Computed values

Crystal  Symmetry  Method  Volume per atom [Å3/atom]
orthorhombic Y-Zn-Sn compound YZnSn  Imma  PET-OMat-S (machine-learned potential)  22.7